{"formula": "In3PAs2", "sg": "P3m1", "xc": "AM05", "formation energy per atom [eV/atom]": -0.23}
{"formula": "ThSbTe", "sg": "P4/nmm", "xc": "AM05", "formation energy per atom [eV/atom]": -1.06}
{"formula": "TiNb₅N₆ (titanium niobium nitride)", "sg": "P6̄m2", "xc": "vdW-DF2", "formation energy per atom [eV/atom]": -1.34}
{"formula": "CdMnSSe", "sg": "R3m", "xc": "PBEsol", "remark": "not the ground state", "formation energy per atom [eV/atom]": -0.41}
{"formula": "ErCoAuB₂ (erbium cobalt gold boride)", "sg": "I4̄m2", "xc": "r2SCAN", "remark": "doubtful: it includes the strain energy of another functional's geometry", "formation energy per atom [eV/atom]": -0.31}
{"formula": "GeZrN₂", "sg": "R3̄m", "xc": "PBE", "formation energy per atom [eV/atom]": -0.52}
{"formula": "SnReS2Se2", "sg": "P3m1", "xc": "rev-vdW-DF2", "remark": "doubtful: it includes the strain energy of another functional's geometry", "formation energy per atom [eV/atom]": -0.14}
{"formula": "CsTiOSe", "sg": "Pmm2", "xc": "SevenNet-0 (machine-learned potential)", "formation energy per atom [eV/atom]": -1.66}